Simulation summary

* GaScBAs3 in P6_3mc, no. 186: PBE+D3(BJ) volume 16.8 Å³ per atom
* Sc2MgSnO6 in P-6m2, no. 187: MACE-MPA-0+D3(BJ) (machine-learned potential) volume 12.1 Å³ per atom
* Mo3W5N8 in C2/m, no. 12: DFT (PBE) (remark: doubtful: the cells may differ in a second way, such as a distortion that only some of them made, so their differences needn't come from the stated change) volume 10.2 Å³ per atom
* NbMoCo6 in P-6m2, no. 187: PET-OMat-S (machine-learned potential) volume 11.8 Å³ per atom
* InSn2 in P2: DFT (PBEsol) volume 26.7 Å³ per atom
* InCuO in Cmme, no. 67: SevenNet-l3i5 (machine-learned potential) (remark: doubtful: it relaxed to a cell whose proportions differ from the given one's by over 8%) volume 17.6 Å³ per atom
* CdMnTe2 in R3m, -2.25% uniaxial strain along [11-20]: DFT (PBE) (remark: not the ground state) volume 33.8 Å³ per atom
* TaWCo6 in P4/mmm, no. 123, +1.6% biaxial strain in the (001) plane: DFT (PBEsol) volume 11.5 Å³ per atom